r²SCAN on HSE06 geometries gives the Hf_Al-Ge_Al complex in w-aluminum nitride (charge -1, spin 1/2, about Cs symmetry, nucleus: Al with 4 N at 1.86 to 1.90 Å, 3.33 Å from the atom with the most spin, mean of 2 alike) (remark: the isotropic part lacks core polarization) a ²⁷Al Fermi contact coupling A_iso of 26.4 MHz and a ²⁷Al anisotropic hyperfine constant b (A∥ = a + 2b) of 1.53 MHz.